First-principles data

With Boltzmann equation in r2SCAN, we obtain for 3C-AlN (temperature: 300) an average lattice thermal conductivity at 300 K from the Boltzmann transport equation with r2SCAN of 312.63 W m⁻¹ K⁻¹, a minimum over directions of the r2SCAN lattice thermal conductivity (LTC) at 300 K of 313 W m⁻¹ K⁻¹, a r2SCAN Boltzmann-transport lattice thermal conductivity anisotropy (highest/lowest direction) at 300 K of 1.00, a ⟨Γ/ω⟩ (phonon BTE, r2SCAN, 300 K) of 0.20 % and a relative coherence contribution to the lattice thermal conductivity at 300 K (BTE, r2SCAN) of 1.00 %. Experimentally, AlN (phase not stated) has a thermal conductivity of 185 W/(m K) (ceramic, sintered with 5% YF3, yttrium aluminate second phase).
With Boltzmann equation in r2SCAN, we obtain for SnLu₂S₅ (Imm2, no. 44) (temperature: 300) an average lattice thermal conductivity at 300 K from the Boltzmann transport equation with r2SCAN of 4.80 W m⁻¹ K⁻¹, a minimum over directions of the r2SCAN lattice thermal conductivity (LTC) at 300 K of 2.31 W m⁻¹ K⁻¹, a maximum-to-minimum directional phonon thermal conductivity ratio at 300 K from the r²SCAN functional of 3.4, a mode-averaged phonon linewidth normalized by frequency at 300 K with the r2SCAN meta-GGA of 1.7 % and a relative coherence contribution to the lattice thermal conductivity at 300 K (BTE, r2SCAN) of 2.03 %.
Calculations on c-BP (temperature: 300, grain: 20) with Boltzmann equation in r2SCAN yield an average lattice thermal conductivity at 300 K from the Boltzmann transport equation with r2SCAN of 470.16 W m⁻¹ K⁻¹, a lattice thermal conductivity along the least conductive direction at 300 K (BTE, r2SCAN) of 470.16 W m⁻¹ K⁻¹, a r2SCAN Boltzmann-transport lattice thermal conductivity anisotropy (highest/lowest direction) at 300 K of 1.00, a ⟨Γ/ω⟩ (phonon BTE, r2SCAN, 300 K) of 0.15 %, a relative coherence contribution to the lattice thermal conductivity at 300 K (BTE, r2SCAN) of 0.11 % and a direction-averaged κ_L (r2SCAN, 300 K, 20 nm grains) of 33.6 W m⁻¹ K⁻¹. As measured, BP (F-43m) has a thermal conductivity of 490 W/(m K).
Calculations on CdAsP (I212121) (temperature: 300) with Boltzmann equation in r2SCAN yield an average lattice thermal conductivity at 300 K from the Boltzmann transport equation with r2SCAN of 4.24 W m⁻¹ K⁻¹, a lattice thermal conductivity along the least conductive direction at 300 K (BTE, r2SCAN) of 3.29 W m⁻¹ K⁻¹, a r2SCAN Boltzmann-transport lattice thermal conductivity anisotropy (highest/lowest direction) at 300 K of 1.70, a ⟨Γ/ω⟩ (phonon BTE, r2SCAN, 300 K) of 1.56 % and a relative coherence contribution to the lattice thermal conductivity at 300 K (BTE, r2SCAN) of 1.82 %.
With Boltzmann equation in r2SCAN, we obtain for GeTe₂ (I4̄2d, no. 122) (temperature: 300) an average lattice thermal conductivity at 300 K from the Boltzmann transport equation with r2SCAN of 1.48 W m⁻¹ K⁻¹, a lattice thermal conductivity along the least conductive direction at 300 K (BTE, r2SCAN) of 1.27 W m⁻¹ K⁻¹, a r2SCAN Boltzmann-transport lattice thermal conductivity anisotropy (highest/lowest direction) at 300 K of 1.50, a mode-averaged phonon linewidth normalized by frequency at 300 K with the r2SCAN meta-GGA of 1.4 % and a wave-like tunneling fraction of the lattice thermal conductivity at 300 K calculated with r2SCAN of 3.00 %.
Calculations on CaB₆O₄N₄ (C2/c, no. 15) (temperature: 300) with Boltzmann equation in r2SCAN yield an average lattice thermal conductivity at 300 K from the Boltzmann transport equation with r2SCAN of 9.98 W m⁻¹ K⁻¹, a minimum over directions of the r2SCAN lattice thermal conductivity (LTC) at 300 K of 3.24 W m⁻¹ K⁻¹, a maximum-to-minimum directional phonon thermal conductivity ratio at 300 K from the r²SCAN functional of 6, a mode-averaged phonon linewidth normalized by frequency at 300 K with the r2SCAN meta-GGA of 1.4 % and a relative coherence contribution to the lattice thermal conductivity at 300 K (BTE, r2SCAN) of 5.19 %.
With Boltzmann equation in r2SCAN+rVV10, we obtain for Cs₃AsTe₃ (C2/c, no. 15) (temperature: 300) an average lattice thermal conductivity at 300 K from the Boltzmann transport equation with r2SCAN of 0.26 W m⁻¹ K⁻¹, a lattice thermal conductivity along the least conductive direction at 300 K (BTE, r2SCAN) of 0.23 W m⁻¹ K⁻¹, a r2SCAN Boltzmann-transport lattice thermal conductivity anisotropy (highest/lowest direction) at 300 K of 1.30, a mode-averaged phonon linewidth normalized by frequency at 300 K in r2SCAN with van der Waals corrections of 5.3 % and a relative coherence contribution to the lattice thermal conductivity at 300 K (dispersion-corrected r2SCAN) of 46 %.
Calculations on Sn₄CuCs₃ (Pmmn, no. 59) (temperature: 300) with Boltzmann equation in r2SCAN yield an average lattice thermal conductivity at 300 K from the Boltzmann transport equation with r2SCAN of 0.41 W m⁻¹ K⁻¹, a lattice thermal conductivity along the least conductive direction at 300 K (BTE, r2SCAN) of 0.25 W m⁻¹ K⁻¹, a r2SCAN Boltzmann-transport lattice thermal conductivity anisotropy (highest/lowest direction) at 300 K of 2.73, a mode-averaged phonon linewidth normalized by frequency at 300 K with the r2SCAN meta-GGA of 4.7 % and a wave-like tunneling fraction of the lattice thermal conductivity at 300 K calculated with r2SCAN of 14 %.
With Boltzmann equation in r2SCAN, we obtain for Cu₂GeO₃ (C2/m, no. 12) (temperature: 300) an average lattice thermal conductivity at 300 K from the Boltzmann transport equation with r2SCAN of 11.15 W m⁻¹ K⁻¹, a minimum over directions of the r2SCAN lattice thermal conductivity (LTC) at 300 K of 5.40 W m⁻¹ K⁻¹, a maximum-to-minimum directional phonon thermal conductivity ratio at 300 K from the r²SCAN functional of 3, a mode-averaged phonon linewidth normalized by frequency at 300 K with the r2SCAN meta-GGA of 1.8 % and a relative coherence contribution to the lattice thermal conductivity at 300 K (BTE, r2SCAN) of 2.23 %.
Calculations on AgAlSe2 (P212121) (temperature: 300) with Boltzmann equation in r2SCAN yield an average lattice thermal conductivity at 300 K from the Boltzmann transport equation with r2SCAN of 0.45 W m⁻¹ K⁻¹, a ⟨Γ/ω⟩ (phonon BTE, r2SCAN, 300 K) of 5.27 % and a relative coherence contribution to the lattice thermal conductivity at 300 K (BTE, r2SCAN) of 46.07 %.
Calculations on ZnAg₂SiTe₄ (I4̄, no. 82) (temperature: 300) with Boltzmann equation in r2SCAN yield an average lattice thermal conductivity at 300 K from the Boltzmann transport equation with r2SCAN of 1.26 W m⁻¹ K⁻¹, a lattice thermal conductivity along the least conductive direction at 300 K (BTE, r2SCAN) of 1.20 W m⁻¹ K⁻¹, a r2SCAN Boltzmann-transport lattice thermal conductivity anisotropy (highest/lowest direction) at 300 K of 1.08, a ⟨Γ/ω⟩ (phonon BTE, r2SCAN, 300 K) of 3.80 % and a relative coherence contribution to the lattice thermal conductivity at 300 K (BTE, r2SCAN) of 7.00 %.
Calculations on double perovskite TaAlSr₂O₆ (Fm3̄m, no. 225) (temperature: 300) with Boltzmann equation in r2SCAN yield an average lattice thermal conductivity at 300 K from the Boltzmann transport equation with r2SCAN of 9.07 W m⁻¹ K⁻¹, a lattice thermal conductivity along the least conductive direction at 300 K (BTE, r2SCAN) of 9.07 W m⁻¹ K⁻¹, a r2SCAN Boltzmann-transport lattice thermal conductivity anisotropy (highest/lowest direction) at 300 K of 1.00, a ⟨Γ/ω⟩ (phonon BTE, r2SCAN, 300 K) of 1.89 % and a relative coherence contribution to the lattice thermal conductivity at 300 K (BTE, r2SCAN) of 7.60 %.
With Boltzmann equation in r2SCAN, we obtain for gamma-Zn3(PO4)2 (P21/c) (temperature: 300) an average lattice thermal conductivity at 300 K from the Boltzmann transport equation with r2SCAN of 1.38 W m⁻¹ K⁻¹, a lattice thermal conductivity along the least conductive direction at 300 K (BTE, r2SCAN) of 0.99 W m⁻¹ K⁻¹, a r2SCAN Boltzmann-transport lattice thermal conductivity anisotropy (highest/lowest direction) at 300 K of 1.75, a mode-averaged phonon linewidth normalized by frequency at 300 K with the r2SCAN meta-GGA of 5.2 % and a wave-like tunneling fraction of the lattice thermal conductivity at 300 K calculated with r2SCAN of 32 %.
Calculations on Cs2PtSe16 (P-4b2) (temperature: 300) with Boltzmann equation in r2SCAN+rVV10 yield an average lattice thermal conductivity at 300 K from the Boltzmann transport equation with r2SCAN of 0.30 W m⁻¹ K⁻¹, a lattice thermal conductivity along the least conductive direction at 300 K (BTE, r2SCAN) of 0.23 W m⁻¹ K⁻¹, a r2SCAN Boltzmann-transport lattice thermal conductivity anisotropy (highest/lowest direction) at 300 K of 1.43, a mode-averaged phonon linewidth normalized by frequency at 300 K in r2SCAN with van der Waals corrections of 5.5 % and a relative coherence contribution to the lattice thermal conductivity at 300 K (dispersion-corrected r2SCAN) of 51 %.
Calculations on InAuZn₂Te₄ (Pc, no. 7) (temperature: 300) with Boltzmann equation in r2SCAN+rVV10 yield an average lattice thermal conductivity at 300 K from the Boltzmann transport equation with r2SCAN of 0.84 W m⁻¹ K⁻¹, a lattice thermal conductivity along the least conductive direction at 300 K (BTE, r2SCAN) of 0.74 W m⁻¹ K⁻¹, a r2SCAN Boltzmann-transport lattice thermal conductivity anisotropy (highest/lowest direction) at 300 K of 1.30, a ⟨Γ/ω⟩ (phonon BTE, r2SCAN, 300 K) of 4.74 % and a relative coherence contribution to the lattice thermal conductivity at 300 K (BTE, r2SCAN) of 14.04 %.
With Boltzmann equation in r2SCAN, we obtain for HfSnO4 (Cmmm) (temperature: 300) an average lattice thermal conductivity at 300 K from the Boltzmann transport equation with r2SCAN of 32.91 W m⁻¹ K⁻¹, a minimum over directions of the r2SCAN lattice thermal conductivity (LTC) at 300 K of 25.3 W m⁻¹ K⁻¹, a r2SCAN Boltzmann-transport lattice thermal conductivity anisotropy (highest/lowest direction) at 300 K of 1.84, a ⟨Γ/ω⟩ (phonon BTE, r2SCAN, 300 K) of 1.04 % and a relative coherence contribution to the lattice thermal conductivity at 300 K (BTE, r2SCAN) of 0.95 %.